Calculated properties

S2 Se4 Sn3, ultrathin sheet, biaxial in-plane strain ε = +1.6% / optB88-vdW / calculated direct gap Eg,dir 0.857 eV
β-disilver telluride, (001)-plane biaxial strain: +0.75% / DFT (PBEsol) / average DOS within approximately ±0.4 eV of the Fermi level 0.141 states/eV per atom / energy difference ΔE with respect to the unstrained lattice 0.639 meV per atom / average in-plane stress (tensile positive) 0.618 GPa
Br1 Mn1 O1, ultrathin sheet / DFT-LDA / net magnetic moment μ 1.3 μB/atom
platinous sulfide (P42/mmc), (100)-plane biaxial strain: -3% / DFT (PBEsol) (remark: without LO-TO splitting) / maximum zone-center phonon frequency (no LO-TO splitting) 513 cm⁻¹
tungsten vanadium sulfide (WVS4), ultrathin sheet, biaxial in-plane strain ε = +0.8% / SevenNet-0 (machine-learned potential) / energy difference ΔE with respect to the unstrained lattice 1.691 meV per atom / mean normal membrane stress (tension positive) 1.157 N/m
Lu-Y-Ni-In compound LuYNi2In (Amm2), (100)-plane biaxial strain: +2% / MACE-MPA-0 (machine-learned potential) / energy difference ΔE with respect to the unstrained lattice 5.511 meV per atom / average in-plane stress (tensile positive) 2.160 GPa
half-Heusler ZrPdSn / DFT (PBEsol) / calculated density 8.363 g/cm^3 / average nearest-neighbour interatomic distance 2.732 Å / lattice constant a 6.310 Å / mean Pd-site bond distance (CN = 8) 2.732 Å [measured: density = 8.32 g/cm³ (AgAsMg type, powder, X-ray density), a = 6.321 Å (AgAsMg type, powder)]
hafnium tin oxide (HfSn3O8) (Pmmm), at 4.5 GPa / DFT (PBEsol) / hole effective mass mh* harmonically averaged over directions 0.960 mₑ
lead germanide (PbGe9) (Imm2), -4.5% uniaxial deformation along [100], cell otherwise fixed / DFT (PBEsol) / average DOS within approximately ±0.2 eV of the Fermi level 0.095 states/eV per atom / energy difference ΔE with respect to the unstrained lattice 18.05 meV per atom / tension-positive uniaxial stress -5.181 GPa
A-lanthanum sesquioxide / r2SCAN meta-GGA / formation energy -3.7 eV atom⁻¹ [measured: formation enthalpy = -1793.7 kJ/mol (A-type, 298 K)]
Hf2VN3 (P2/m), +2.4% biaxial strain in the (001) plane / MACE-MPA-0 (machine-learned potential) / energy difference ΔE with respect to the unstrained lattice 15.38 meV per atom / average in-plane stress (tensile positive) 9.261 GPa
scandium nickel antimonide (Sc5NiSb3) (P63/mcm) / MACE-MPA-0 (machine-learned potential) / wavenumber of the lowest-lying optical phonon at the Brillouin zone centre (negative if imaginary) -38.38 cm⁻¹
ordered In0.5Al0.5N (I-42d) / PW91 (remark: doubtful: it includes the strain energy of another functional's geometry) / energy relative to the P-6m2 phase -364.7 meV per atom
Ge1 S1 Se1 (P3m1) / PET-MAD-S 1.6+D3(BJ) (machine-learned potential) / V/N 21 Å³/atom
strontium scandium lead oxide (SrSc2PbO6) (P4/mmm) / DFT (PBE) / average DOS within approximately ±0.2 eV of the Fermi level 0.973 states/eV per atom
Al1 B1 Ga2 Sb4 (Cm) / r2SCAN meta-GGA / V/N 26 Å³/atom
Cd-Pt-Zn compound Cd2PtZn (P4/mmm) / MACE-MPA-0 (machine-learned potential) / V/N 18 Å³/atom
Li-Ca compound Li2Ca (Fd-3m) / r2SCAN meta-GGA / VRH Poisson's ratio 0.296 / speed of sound (longitudinal, polycrystalline) 4.993 km s⁻¹ / isotropic aggregate VS 2.689 km s⁻¹ / θD from the mean sound velocity 292.3 K
molybdenum mononitride (P63/mmc), (0001)-plane biaxial strain: -2% / rSCAN / density of states at the Fermi level 0.330 states/eV per atom
Bi2TeSe (P3m1) / rev-vdW-DF2 / formation energy -0.3 eV atom⁻¹
Fe-Co-Ni compound FeCoNi2 (R-3m) / DFT (PBEsol) / Drude ħω_p (c-axis component) 5.374 eV / direction-averaged ρλ 6.149 10⁻¹⁶ Ω m² / resistivity–mean free path product in the basal plane 5.181 10⁻¹⁶ Ω m² / product of resistivity and electron mean free path along the c direction 9.812 10⁻¹⁶ Ω m²
TiSnS4 (P-6m2), on the lattice of WSnS4 / r²SCAN+rVV10 (remark: doubtful: the gap is so narrow that the bands may be crossed or inverted) / calculated band-gap energy 0.0 eV
InGaSb2 (P3m1), -1% biaxial strain in the (0001) plane / PW91 / energy difference ΔE with respect to the unstrained lattice 2.322 meV per atom / average in-plane stress (tensile positive) -0.944 GPa
ordered ZnSe0.25Te0.75 (I-42m) / HSE06 hybrid DFT / calculated band-gap energy 2.1 eV
titanium iridium palladium silicide (Ti2IrPdSi4) (Pm), (001)-plane biaxial strain: +3% / LAK / average DOS within approximately ±0.2 eV of the Fermi level 0.477 states/eV per atom
platinum disulphide, ultrathin sheet / DFT (PBE) / mean in-plane stiffness (2D Young's modulus) 79.85 N/m
calcium titanium platinum oxide (Ca2TiPtO6) (C2/m), (010)-plane biaxial strain: -1% / DFT (PBEsol) / average electron effective mass 0.82 mₑ
ordered Ge0.4Si0.6 (R-3m), (11-20)-plane biaxial strain: +4.5% / DFT-LDA / energy difference ΔE with respect to the unstrained lattice 48.16 meV per atom / average in-plane stress (tensile positive) 7.807 GPa
MgCd2SeTe2 (P3m1) / DFT-LDA / calculated band-gap energy 0.4 eV
Pb4SnS5 (I4/mmm) / PET-MAD-S 1.6 (machine-learned potential) / V/N 26 Å³/atom
L10 FeNi, uniaxial strain ∥ [110]: -2% / DFT (PBEsol) / mean strain normal to the load axis 0.789 %
MnTi2SnO6 (R3), +2% biaxial strain in the (0001) plane / DFT (PBEsol) / net magnetic moment μ 0.5 μB/atom